HfZrSiGe in Pm, -2% biaxial strain in the (001) plane
functional: LDA
density of states within about 0.2 eV of the Fermi level: 0.308 states/eV per atom